Computed values

| crystal | symmetry | system | method | remark | mean electron mass [electron masses] |
|---|---|---|---|---|---|
| 2H-WSSe | P63mc | +2% biaxial strain in the (0001) plane, other dimensions held | DFT (r2SCAN) | doubtful | 0.54 |